DFT results

| Crystal | Symmetry | Case | Method | Calculated energy band gap [eV] | observed |
|---|---|---|---|---|---|
| La2Ag3AuSi4 | C222 | at p = 1.5 GPa | r2SCAN meta-GGA | 0.0 | - |
| zincblende GaN | - | [111] axis strained uniaxially by +2.25% | revPBE0 | 3.5 | unstrained GaN (zincblende, F-43m): band gap 3.3 eV (0 K) |
| Ga2B6N5P3 | P3m1 | - | M06 | 2.1 | - |
| CsAuC2 | P4/mmm | - | HSE06 hybrid DFT | 2.9 | - |